PBEsol on r2SCAN+rVV10 geometries gives a t-HfO2 (101) slab in vacuum (P42/nmc, 6 cation layers) (indexed on a 3.6 × 3.6 × 5.2 Å cell, with 2 H2O taken up on each face, doped with 2 Al for Hf and 1 O vacancy per 45 Å² cell, dopants in the second cation layer at the face with the lower vacuum level before doping) (remark: not checked against measurements; includes the doped film's leaving its phase) an energy to dissolve Al from α-alumina, with the displaced host cations forming monoclinic HfO2 of 0.495 eV per Al.